When CdCsF2I [Pmmm] ((001) biaxial strain, ε = -0.5%) is calculated with PBE, the electron band mass is 0.37 m_0.
We ran LDA on a two-dimensional (2D) nanosheet of GeTaVS<sub>6</sub> (remark: doubtful: the gap is so narrow that the bands may be inverted) and found that its electron band mass is 2.98 m_0.
We ran r²SCAN on Ba2Sb2O5 [P21/c] (-1% biaxial strain in the (001) plane) and found that its electron band mass is 0.58 m_0.
When Ge3Si3N8 [Pm] (-2.25% uniaxial strain along [010], other dimensions held) is calculated with PBEsol, the electron band mass is 0.40 m_0.
We ran r2SCAN+D3(BJ) on GeHfO<sub>4</sub> [P6<sub>3</sub>mc] and found that its electron band mass is 0.69 m_0.
We ran PBE on α-cristobalite-like CO2 [P41212] (+1.5% uniaxial strain along [001]) and found that its electron band mass is 0.99 m_0.
We ran PBEsol on caesium copper trichloride [C222<sub>1</sub>] ((001) biaxial strain, ε = +0.5%) and found that its electron band mass is 3.85 m_0.
We ran PBE on antifluorite dipotassium monoxide and found that its electron band mass is 0.39 m_0.
We ran PBE+D3(BJ) on Zn<sub>4</sub>S<sub>3</sub>O [Cm] ((010) biaxial strain, ε = +2.4%) and found that its electron band mass is 0.15 m_0.
When rhombohedral double perovskite Ba<sub>2</sub>BiTaO<sub>6</sub> ((0001) biaxial strain, ε = -0.8%) is calculated with PBEsol, the electron band mass is 0.48 m_0.
We ran PBE on CdPbTe<sub>2</sub> [P3m1] and found that its electron band mass is 0.18 m_0.
When Sr<sub>2</sub>ZrPbO<sub>6</sub> [P4/mmm] is calculated with PBEsol, the electron band mass is 0.23 m_0.
We ran rSCAN on cubic perovskite strontium hafnium oxide (under 4 GPa pressure) and found that its electron band mass is 0.47 m_0.
We ran PBE on Sr<sub>2</sub>BiNbO<sub>6</sub> [Pmm2] and found that its electron band mass is 1.81 m_0.
We ran PBEsol on Hf<sub>5</sub>SiN<sub>8</sub> [R-3m] and found that its electron band mass is 0.33 m_0.
When Mg<sub>2</sub>TiGeO<sub>6</sub> [R3] (uniaxially strained by +1.6% along [0001]) is calculated with SCAN, the electron band mass is 1.51 m_0.
We ran r2SCAN+rVV10 on Mg<sub>3</sub>Pb<sub>5</sub>Se<sub>2</sub>Te<sub>6</sub> [Cm] and found that its electron band mass is 0.86 m_0.
We ran PBEsol on MgZnAs<sub>2</sub>O<sub>7</sub> [C2] and found that its electron band mass is 0.34 m_0.
We ran r²SCAN on Si<sub>5</sub>Ge<sub>7</sub> [Cm] (remark: doubtful) and found that its electron band mass is 0.29 m_0.
We ran PBE on FeSi-type ruthenium monosilicide (remark: doubtful: the gap is so narrow that the bands may be inverted) and found that its electron band mass is 1.01 m_0.
When Li2SnF6 [P-31m] is calculated with r²SCAN, the electron band mass is 0.82 m_0.
We ran PBE on SnGe2SiO8 [Pmmm] and found that its electron band mass is 0.23 m_0.
When ZnPbZr<sub>2</sub>S<sub>6</sub> [Pmm2] is calculated with r²SCAN, the electron band mass is 0.79 m_0.
When Al<sub>5</sub>PAs<sub>2</sub>Sb<sub>2</sub> [Imm2] is calculated with PBEsol, the electron band mass is 0.34 m_0.
We ran LDA on a two-dimensional (2D) nanosheet of ordered InSe<sub>0.5</sub>S<sub>0.5</sub> (uniaxially strained in-plane by +1%, normal to a shortest lattice vector) and found that its electron band mass is 0.20 m_0.
When alpha-trigermanium tetranitride (uniaxially strained by -0.75% along [1-100]) is calculated with PBEsol, the electron band mass is 0.26 m_0.
We ran PBE on GeHf<sub>5</sub>N<sub>8</sub> [I-4] (-2.25% biaxial (001) strain at constant perpendicular cell length) and found that its electron band mass is 0.94 m_0.
We ran mBJ on CdSnZn<sub>2</sub>O<sub>4</sub> [Imm2] and found that its electron band mass is 0.71 m_0.
We ran PBE on HfGeSi<sub>4</sub>N<sub>8</sub> [Pm] ((001) biaxial strain, ε = -2.4%) (remark: doubtful) and found that its electron band mass is 1.72 m_0.
When LuAl<sub>3</sub>O<sub>6</sub> [R3] (uniaxially strained by +0.8% along [1-100]) is calculated with PBE, the electron band mass is 0.37 m_0.
We ran r²SCAN on Au3TaS2Te2 [Cmm2] (-0.8% biaxial strain in the (010) plane) and found that its electron band mass is 0.26 m_0.
We ran PBEsol on TiSiC2 [R3m] (+0.8% uniaxial strain along [0001]) (remark: doubtful) and found that its electron band mass is 0.77 m_0.